DFT results

When CdRbK3As2 (space group R3m) is calculated with SevenNet-0 (machine-learned potential), the lowest optical phonon at the zone centre (negative if imaginary) is 37.42 cm⁻¹.
We ran r²SCAN on LiLa2NbO6 (space group P21/c) (+3% shear strain between [001] and [010]) and found that its lowest optical phonon at the zone centre (negative if imaginary) is 68.25 cm⁻¹.
When RuZr2Ge (space group P2_1/m) (on the lattice of Zr2CoGe) is calculated with HSE06, the lowest optical phonon at the zone centre (negative if imaginary) is 98.62 cm⁻¹.
When Al3GaN4 (space group R3m) is calculated with r2SCAN+D3(BJ), the lowest optical phonon at the zone centre (negative if imaginary) is 131.3 cm⁻¹, the mean electronic relative permittivity is 4.496, the long-wavelength refractive index (mean over directions) is 2.120 and the birefringence (extraordinary less ordinary index) is -0.003.
We ran r²SCAN on SrSiO3 (space group Pm-3m) (-0.8% uniaxial strain along [110]) and found that its lowest optical phonon at the zone centre (negative if imaginary) is 255.6 cm⁻¹, its mean lattice thermal conductivity at 300 K is 17.60 W/(m K) and its mean lattice thermal conductivity at 300 K with a single isotope of each element is 17.71 W/(m K).
When NbWS3Te (space group P3m1) is calculated with HSE06+D3(BJ), the lowest optical phonon at the zone centre (negative if imaginary) is 35.50 cm⁻¹.
We ran HSE06 on Nb3CrC4 (space group Pm-3m) (-1% biaxial strain in the (001) plane) and found that its lowest optical phonon at the zone centre (negative if imaginary) is 203.2 cm⁻¹.
We ran PBEsol on CuAgLi (space group P3m1) and found that its lowest optical phonon at the zone centre (negative if imaginary) is 71.20 cm⁻¹, its resistivity from phonons at 300 K (in the basal plane) is 4.859 μΩ cm, its resistivity from phonons at 300 K (along c) is 13.35 μΩ cm, its electron-phonon coupling constant λ is 0.310 and its electrons' mean free path at 300 K is 14.67 nm.
We ran PET-OMAD-S (machine-learned potential) on HfZr3 (space group Pmm2) and found that its lowest optical phonon at the zone centre (negative if imaginary) is 68.00 cm⁻¹.
When Mn5Si (space group R32) is calculated with HISS (remark: doubtful), the lowest optical phonon at the zone centre (negative if imaginary) is 97.93 cm⁻¹.
When Zn4CdSe4Te (space group R3m) (-0.8% biaxial strain in the (11-20) plane) is calculated with SevenNet-l3i5 (machine-learned potential), the lowest optical phonon at the zone centre (negative if imaginary) is 23.20 cm⁻¹.
We ran PBEsol on Al3GaN3As (space group Cm) (at 2 GPa) and found that its lowest optical phonon at the zone centre (negative if imaginary) is 98.22 cm⁻¹.
When MgAgCsTe2 (space group I-4m2) (-1.5% uniaxial strain along [100]) is calculated with PBEsol, the lowest optical phonon at the zone centre (negative if imaginary) is 46.11 cm⁻¹, the mean electronic relative permittivity is 6.380 and the long-wavelength refractive index (mean over directions) is 2.526.
When In2TeS4 (space group C2/m) (-0.75% biaxial strain in the (001) plane) is calculated with MACE-MPA-0+D3(BJ) (machine-learned potential), the lowest optical phonon at the zone centre (negative if imaginary) is 33.81 cm⁻¹.
We ran PBEsol on RbAgTe (space group P-6m2) and found that its lowest optical phonon at the zone centre (negative if imaginary) is 63.26 cm⁻¹, its mean lattice thermal conductivity at 300 K is 1.501 W/(m K), its lattice thermal conductivity across the c axis at 300 K is 1.881 W/(m K), its lattice thermal conductivity along the c axis at 300 K is 0.743 W/(m K) and its mean lattice thermal conductivity at 300 K with a single isotope of each element is 1.514 W/(m K).
We ran PBEsol+D3(BJ) on GaCuLi2F6 (space group C2/m) and found that its lowest optical phonon at the zone centre (negative if imaginary) is 51.82 cm⁻¹, its mean electronic relative permittivity is 2.445 and its long-wavelength refractive index (mean over directions) is 1.564.